First-principles data

Q: What does DFT (r2SCAN) give for KRhF5 (Imma)?
A: The formation energy is -2.2 eV per atom.